DFT results

[RPBE//rev-vdW-DF2] CO-precovered Rh(111) (9.9 CO per nm²) with adsorbed CH3CHCH2, 1.01 nm² surface supercell (remark: the same calculation in rev-vdW-DF2 missed its lab check on clean surfaces): adsorption energy (negative if bound) = 1.64 eV, change in adsorption energy from the clean surface (positive if weaker) = 1.93 eV
[RPBE-D3//r2SCAN+rVV10] H2O2 adsorbed on α-cristobalite SiO2(101) with 4.9 single silanols per nm², coverage 0.61 per nm², intact (remark: the same calculation in r2SCAN+rVV10 missed its lab check): adsorption energy (negative if bound) = -0.57 eV